First-principles data

HAlO2, sheet, +2.4% uniaxial strain in its plane, at right angles to a shortest lattice vector, other dimensions held / PBEsol (remark: doubtful) / d_min(O–first shell) 0.974 Å
Ba2TiSnO6 (Pmm2, No. 25) / PBE / calculated VBM–CBM gap 2.13 eV